At the SevenNet-0 (machine-learned potential) level, CSiO$_{4}$ (No. 216) shows a lowest optical phonon at the zone centre (negative if imaginary) of -184.8 cm⁻¹.
At the EAM (force field) level, B2 nickel monoaluminide (No. 221) (+1.5% isotropic strain within the (001) plane) shows a lowest optical phonon at the zone centre (negative if imaginary) of 315.7 cm⁻¹.